Simulation summary

At the DFT (r2SCAN) level, Ra₂FeMoO₆ (space group Fm3̄m) shows a calculated band gap of 0.0 eV.
According to DFT (PBE), Cs₂ThBr₆ (space group Fm3̄m) has a calculated least direct gap of 4.03 eV.
According to DFT (r2SCAN), BaRe₂Ir₄P₂ (space group P4/mmm) has a formation energy of -0.6 eV/atom.
At the hybrid DFT (HSE06) level, ZnAl₃ZrN₅ (space group P3m1) shows a calculated least direct gap of 1.26 eV.
According to r²SCAN+rVV10, Cs3SeI (space group Pnma) has a formation energy of -1.4 eV/atom.
At the r²SCAN+rVV10 level, ReBr₂Cl₂ (space group Fdd2) shows a volume of 25 Å³/atom.
According to DFT (r2SCAN), TiNi (space group I4/mmm) has a formation energy of -0.4 eV/atom. Experimentally, TiNi (CsCl type, Pm-3m) has a formation enthalpy of -15.9 kcal/mol (298 K).
According to DFT (r2SCAN), MnFeO₂(OH)₂ (space group Fdd2) has a formation energy of -1.6 eV/atom.